Sc2SnN (P63/mmc) | DFT-r2SCAN | density of states within about 0.2 eV of the Fermi energy 0.302 states/eV per atom
ordered Hf0.5Zr0.5Au (P4mm, tetragonal), Au(Hf)[0] defect, pure-element reservoirs, 32-atom supercell | DFT-PBEsol | energy of formation 1.37 eV
CsRb2MgBr5 (Immm, orthorhombic), (100) slab, 5.2 Å thin film | DFT (LDA) | theoretical E_gap 3.61 eV
Fe10Si (C2/m), (100) surface, 14.9 Å film | DFT-PBEsol | surface formation energy 3.22 J/m2
Rb2SiS3 (C2/m), Se substituting for S (site 1 of 3), 4.17% Se | DFT-HSE06 (remark: doubtful) | length of lattice vector a 13.50 Å
Ag5Al (P-3m1), (11-20) surface, 8.7 Å film | SCAN+rVV10 (remark: doubtful) | density of states within about 0.2 eV of the Fermi energy 0.368 states/eV per atom
Cd2HgS2Se (Imm2), As substituting for Se, 1 in 5 | r²SCAN+D3(BJ) | net μ_spin per cell 1 μ_B | maximum atom-resolved spin moment 0.252 μ_B
NiZrP2 (P4/nmm, tetragonal), B(P) defect (8-fold site), 1 out of 16 | DFT-PBEsol | density of states within about 0.4 eV of the Fermi energy 0.588 states/eV per atom
ordered MgIn0.8Al0.2 (P4/mmm, tetragonal) | DFT-PBEsol | E_form -0.09 eV per atom
CuInBrI3 (P1, triclinic), Ga(In) defect, 1 out of 5 | DFT (LDA) (remark: doubtful: it includes the strain energy of another functional's geometry) | substitution energy E_sub -0.10 eV
CuInS2 (Pnma), (110) surface, 9.2 Å film | DFT-PBEsol | surface formation energy 0.43 J/m2
Fe2CoPd9 (P4/mmm), Au substituting for Pd (site 1 of 4), 1 in 36 | DFT-r2SCAN | spin polarization near EF -45.19 % | net μ_spin per cell 47.33 μ_B | maximum atom-resolved spin moment 3.582 μ_B
WPt2Al4 (C2/m, monoclinic) | DFT-PBEsol | density of states within about 0.4 eV of the Fermi energy 0.617 states/eV per atom
RbKMgH4 (I4mm, tetragonal), (100) slab, 8.1 Å thin film | DFT (LDA) | ionization potential (IP) 3.35 eV
UPt3 (P63/mmc), (0001) surface, 9.9 Å film | optB86b-vdW+SOC (remark: doubtful: it includes the strain energy of another functional's geometry) | surface formation energy 1.65 J/m2
Ba6Os2N6O (R-3) | HISS | maximum atom-resolved spin moment 0.615 μ_B